Pb3 Se7 Zr2 (space group I4/mmm, tetragonal) was studied in DFT-PBE (remark: doubtful: it includes the strain energy of another functional's geometry), where its formation energy from the elements equals -0.7 eV per atom. Within DFT-PBE, LuTaO4 (space group C2) is found to have a formation energy from the elements of -3.1 eV per atom. Within PET-OMat-S (machine-learned potential), Hg1 S1 Se1 Te2 Zn3 (space group Cm, monoclinic) is found to have a formation energy from the elements of -0.5 eV per atom. Within PBE+D3(BJ), SnSiSSe3 (space group P3m1) is found to have a formation energy from the elements of -0.4 eV per atom.